{"compound": "planar-constrained hexagonal h-Zn0.67Mg0.33O doped with Al on 8.33% of cation sites and charge-balanced by 4.17% cation vacancies", "system": "relaxed lattice parameters and positions (zero stress), one Zn26Mg16Al4O48 SQS, no configurational averaging", "method": "r²SCAN+rVV10", "average QTAIM atomic charge of Zn [e]": 1.30, "average QTAIM atomic charge of Mg [e]": 1.74, "average QTAIM atomic charge of Al [e]": 2.58, "average QTAIM atomic charge of O [e]": -1.50}
{"compound": "Mn-doped wurtzite ZnO with Mn on 16.7% of cation sites", "system": "relaxed lattice parameters and positions (zero stress), one Zn40Mn8O48 SQS, no configurational averaging", "method": "r²SCAN+rVV10", "average QTAIM atomic charge of Zn [e]": 1.28, "average QTAIM atomic charge of Mn [e]": 1.44, "average QTAIM atomic charge of O [e]": -1.31}
{"compound": "zinc blende Zn0.67Mg0.33O doped with Sc on 4.17% of cation sites, charge-compensated by cation vacancies on 2.08% of cation sites", "system": "relaxed lattice parameters and positions (zero stress), one Zn29Mg16Sc2O48 SQS, no configurational averaging", "method": "r²SCAN+rVV10", "average QTAIM atomic charge of Zn [e]": 1.26, "average QTAIM atomic charge of Mg [e]": 1.73, "average QTAIM atomic charge of Sc [e]": 2.01, "average QTAIM atomic charge of O [e]": -1.43}